DFT results

At the DFT-r2SCAN level, monoclinic PbBiO(AsO4) (C2/m) shows a net magnetic moment of 0.0 μB/atom.

At the r2SCAN+U level, orthorhombic Sr2GdCu3O7 (Pmmm) shows a net magnetic moment of 0.0 μB/atom.

According to DFT-r2SCAN, Fe5GaAl4 (P4/mmm) has a net magnetic moment of 0.0 μB/atom.

According to DFT-r2SCAN, Mn5Fe (P4/mmm) has a net magnetic moment of 1.0 μB/atom.

At the DFT-HSE06 level, monoclinic LaPr3Ga4O12 (Pm) (remark: 4f moments left out) shows a net magnetic moment of 0.0 μB/atom.

According to r2SCAN+rVV10, Sb4As2Se3 (P-3m1) has a net magnetic moment of 0.0 μB/atom.

According to r2SCANh, Ag16Al15SbSe8S24 (P1) has a net magnetic moment of 0.0 μB/atom.

At the DFT-r2SCAN level, hexagonal SrGaGe (P63/mmc) shows a net magnetic moment of 0.0 μB/atom.

According to DFT-r2SCAN, orthorhombic Ca2Ag3In5 (Cmc21) has a net magnetic moment of 0.0 μB/atom.

According to DFT-r2SCAN, monoclinic Na2AgF4 (P21/c) (remark: the magnetic order is undecided) has a net magnetic moment of 0.1 μB/atom.

According to r2SCAN+rVV10, rhombohedral Ba3Sn2 (R-3) (remark: the magnetic order is undecided) has a net magnetic moment of 0.1 μB/atom.

At the DFT-r2SCAN level, rhombohedral Zr2Ni3Al5 (R3m) (remark: the magnetic order is undecided) shows a net magnetic moment of 0.0 μB/atom.